Simulation summary

formula; space group; theory; band gap by r2SCANh [eV]; excess of the least direct gap over the band gap by r2SCANh [eV]
sodium iron selenide (NaFeSe2); #122; r²SCANh; 1.96; 0.27
nickel chromium sulfide (NiCr2S4); #12; r²SCANh; 1.35; 0.15